crystal & space group & case & theory & remark & result \\
\hline
3-atom Al cluster on the bare, p(2×2)-reconstructed Si(100) surface with buckled dimers & - & most stable isomer not lying flat on the surface & r2SCAN+rVV10 & - & shortest Al-Al bond length in the cluster 2.64 Å; minimum distance to surface Si atoms 2.49 Å; overall charge state of the cluster from Bader charge analysis 2.16 e; net Hirshfeld spin moment of the cluster 0.5 μB; E$_{adh}$ (vs. isolated cluster at its as-adsorbed geometry, positive if bound) 5.85 eV \\
reaction AlCpI2* → AlI2* + (Cp)* on Al-terminated θ-CuAl2(001) & - & - & harmonic transition-state theory on optB88-vdW//rev-vdW-DF2 & the same calculation in rev-vdW-DF2 missed its lab check on barriers; an adsorbate has partly split & log10 of the forward rate constant in s⁻¹ at 200 °C 6.8; log10 of the forward rate constant in s⁻¹ at 300 °C 7.5; log10 of the forward rate constant in s⁻¹ at 400 °C 8.0 \\
amorphous In-Ga-Zn-O (In:Ga:Zn = 3:1:1) & - & O atom (bonded to 2 In and 1 Zn; 3.55 Å from the defect) at interstitial H (charge -1; as H on metal; nearest metals In at 1.9 Å, In at 2.1 Å, In at 2.9 Å, In at 3.2 Å and In at 3.7 Å) & r2SCAN & such values missed their lab check; a learned potential made the glass; usually not the lowest form at this charge; includes a lasting rearrangement of the glass & ¹⁷O quadrupole coupling constant (C_Q) 5.14 MHz; asymmetry η$_{Q}$ of the quadrupole coupling tensor 0.59 \\
monoclinic ZrO$_{2}$ & - & Si replacing Zr, net spin moment: 0 μB for charge 0, 1 μB for charge -1, metastable defect configuration for charge 0 & HSE06 & - & ε(0/-1) − E$_{v}$ 4.48 eV; E$_{c}$ − ε(0/-1) 0.81 eV \\
isolated Mn⁰–Os⁰ atom pair & - & lowest electronic state found, relative to the separated-atom limit & scalar-relativistic CCSD(T) & not checked against measurements; lacks spin-orbit coupling, which matters here; less sure, as one determinant describes the pair poorly & V(r = 1.5 Å) 8.065 eV; V(r = 1.6 Å) 4.288 eV \\
α-quartz SiO$_{2}$ & No. 154 & oxygen divacancy, charge -1, spin 1/2, about C2 symmetry, nucleus: O with 2 Si at 1.59 to 1.68 Å, 1.68 Å from the atom with the most spin, mean of 2 alike & HSE06 & - & ¹⁷O Fermi contact term 4.86 MHz; axial component of the ¹⁷O hyperfine tensor, (A∥ − A$_{iso}$)/2 -1.05 MHz; nuclear quadrupole coupling constant of ¹⁷O -5.64 MHz; asymmetry of the EFG tensor 0.14; Voronoi spin population of the atom 0.021 electrons; p contribution to the site's PAW-sphere spin magnetisation 0.002 electrons \\
clean W(110) & - & reaction Hf(NMe2)4 → C8H23HfN4* + H* (by C-H scission; Hf(NMe2)4 = tetrakis(dimethylamido)hafnium) at a full inhibitor layer of bis(dimethylamino)dimethylsilane (bound by SiMe2(NMe2)2 → SiC4H12N* + C2H6N*; 1.3 per nm²), A = 1.48 nm² per cell & rev-vdW-DF2//r2SCAN+rVV10 & not checked against measurements; the inhibitors move aside, over an unknown barrier & reaction energy from the separated reactants to the adsorbed products 0.55 eV \\
amorphous fluorinated silicon oxide (SiOF) with 7 at.% fluorine (simulation cell Si$_{36}$F$_{8}$O$_{68}$) & - & one H2O molecule, at the diffusion-path bottleneck for a single cell, surrounding ring of 8 Si and 8 O, nearest atom of the undisturbed glass 1.72 Å from the centre, closest gas–glass pair H–F at 1.91 Å & r2SCAN on r2SCAN+rVV10 geometries & not checked against measurements; the glass is a bond-switching model & overall permeation barrier along the optimal minimum-energy path (MEP) through the glass, referenced to the isolated gas species 0.30 eV; E$_{TS}$ − E$_{min}$ for diffusion (TS: highest point of the easiest path through the glass, min: lowest-energy site) 0.67 eV \\
gas-phase reaction AuMe3(NH3) → AuMe3 + NH3 & - & - & a collision-limit estimate on PBE0-D3(BJ) & not checked against measurements & common logarithm of an upper bound on the high-pressure-limit rate constant in s⁻¹ at 200 °C 5.4; common logarithm of an upper bound on the high-pressure-limit rate constant in s⁻¹ at 300 °C 7.5; common logarithm of an upper bound on the high-pressure-limit rate constant in s⁻¹ at 400 °C 9.0 \\
chlorinated m-HfO$_{2}$(-111), Cl areal density 9.2 × 10¹⁴ cm⁻² & - & reaction Hf* + 4 Cl* + 4 HI(g) → Hf vacancy + HfI4(g) + 4 HCl(g) at a top Hf atom (originally bonded to 4 O and 3 Cl), surface area of 1.31 nm² per cell & HSE06-D3(BJ)//r2SCAN+rVV10 & r2SCAN+rVV10 missed its lab check on which materials etch; includes the strain of a crowded layer; may include a rearrangement of the surface & overall reaction energy, normalised to the number of atoms removed 2.21 eV \\
TiN & No. 225 & uniaxial tension along [111] superimposed on a constant hydrostatic pressure of 4 GPa, other stress components relaxed, stress and strain relative to the hydrostatic state & PBEsol & past the first instability in r2SCAN & true tensile stress at 47.5% strain 111.1 GPa \\
amorphous InGaZnO$_{4}$ & - & In atom (bonded to 5 O; 3.89 Å from the defect) at an O vacancy holding one H (charge -1; as H on metal; the missing O was bonded to 3 In; nearest metals In at 1.9 Å, In at 2.0 Å, In at 2.2 Å, Zn at 3.0 Å and In at 3.1 Å) & LAK on r2SCAN geometries & such values missed their lab check, which had only other elements; a learned potential made the glass; it may ionize in a larger cell; metals trap two of the electrons, and in HSE06 such forms are almost never as stable as charge +1; the sign means little, as η is near 1 & ¹¹⁵In NMR quadrupolar coupling parameter C_Q -244 MHz \\
gaseous (1,3-cyclohexadiene)(methylcyclopentadienyl)iridium (Ir(MeCp)(chd)) & - & C atom (bonded to 3 C and Ir), isolated gas-phase molecule & r2SCAN on r2SCAN+rVV10 geometries & - & C Bader charge (ground state) -0.10 e; Q$_{Bader}$ of C (final state, incl. core-hole charge) -1.18 e \\
Ge & - & Cu on a lattice site, ground-state configuration in each charge state & DD-r2SCAN & - & P$_{min}$ (q = -2, E$_{F}$ at VBM), lowest principal value of the elastic dipole tensor P$_{ij}$ (P > 0 for expansion) -4.7 eV; intermediate principal value of the force dipole tensor (elastic dipole, positive for dilation of the crystal) in the -2 charge state, E$_{F}$ at the valence band top 1.0 eV; P$_{max}$(q = -2, E$_{F}$ = E$_{VBM}$), largest eigenvalue of the elastic dipole tensor (positive = expansion) 1.0 eV \\
the reaction AlF2* → AlF* + F* on Mo(321) & - & - & r2SCAN+rVV10//rev-vdW-DF2 & the same calculation in rev-vdW-DF2 missed its lab check & activation energy from the adsorbed reactant 0.09 eV \\
gas-phase dissociative ionization e⁻ + AlMe2(OiPr) → AlMe2 + OiPr⁺ (rearranged) + 2 e⁻ & - & - & PBE0-D3(BJ)//ωB97X-D3(BJ) & not checked against measurements & thermochemical threshold at 0 K 10.45 eV \\
a 2-atom Ag cluster on monolayer h-BN & - & lowest form found, unreacted with the surface & HSE06+D3(BJ)//r2SCAN+rVV10 & the same calculation in r2SCAN+rVV10 missed its lab check & energy per atom to break the cluster up completely into isolated adatoms on the surface 0.81 eV; dissociation energy for loss of one atom as an isolated adatom 1.62 eV; per-atom atomisation energy of the adsorbed cluster into gas-phase atoms, leaving the clean slab 1.04 eV \\
the reaction HCO* → CO* + H* on Ru(10-11) & - & - & rev-vdW-DF2 & not checked against measurements & reaction energy for separately adsorbed reactants and products -0.67 eV \\
gas-phase electron-impact dissociative ionization Ru(CO)$_{4}$(NH$_{3}$) + e⁻ → NH$_{3}$⁺ + Ru(CO)$_{4}$ + 2e⁻ & - & - & r2SCAN-D4//ωB97X-D3(BJ) & not checked against measurements & thermochemical threshold at 0 K 10.90 eV \\
TiSi & Pnma & off-center P on Ti's site & RPBE + defect scattering theory & not checked against measurements; only the initial slope, as a whole at.% may add far less & direction-averaged residual resistivity per atomic percent in the dilute limit 41.6 μΩ cm per at.% \\
single Sn atom on free-standing monolayer 1H-MoTe$_{2}$ with one Te of the top layer substituted by O & - & - & HSE06+rVV10 on r2SCAN+rVV10 geometries & not checked against measurements; from below, a trap on the path costs more to leave; assumes that the spin changes freely & energy barrier for penetration through the sheet from above, measured from the landing site 2.73 eV; E$_{a}$ for penetration of the sheet from below, from the landing site 2.02 eV \\
layered Ruddlesden-Popper perovskite Ca$_{2}$TiO$_{4}$ & - & (001) film at -2% biaxial strain, space group Pbca, the ideal Ruddlesden-Popper cell's axes a ≤ b, single domain at 0 K and fixed strain & LDA & the same calculation in r2SCAN+rVV10 missed its lab check & lowest principal static k-value 18.6; median eigenvalue of the static permittivity tensor ε$_{s}$ 49.8; ε$_{static}$ (largest eigenvalue) 66.1 \\
amorphous In-Ga-Zn-O (In:Ga:Zn = 5:1:6) & - & Ga atom (with a share of the trapped electrons; neighbours O at 1.96, 1.97 and 1.99 Å; nearest metal Zn at 2.54 Å; 1.52 Å from the defect) at an O vacancy (charge 0; the missing O was bonded to 1 In, 1 Ga and 1 Zn; nearest metals Ga at 1.5 Å, Zn at 1.7 Å, In at 2.4 Å, Zn at 3.2 Å and In at 3.7 Å) & r2SCAN & not checked against measurements; a learned potential made the glass; with the core hole its sign may differ & initial-state ΔBE(Ga 1s) vs. the Ga mean in the defect-free film 0.20 eV; Ga 1s binding energy shift in the initial-state approximation, relative to the same atom without the defect 0.09 eV \\
CO$_{2}$ adsorbed on the clean NiAl(110) surface & - & molecular adsorption, coverage 1.08 nm⁻² & r2SCAN+rVV10 & at best metastable, as a reacted form is lower in r2SCAN+rVV10 & shortest C_ads–Ni_surf bond distance 1.89 Å; shortest O_ads–Al_surf bond distance 1.87 Å; maximum adsorption-induced C–O bond length change 0.138 Å \\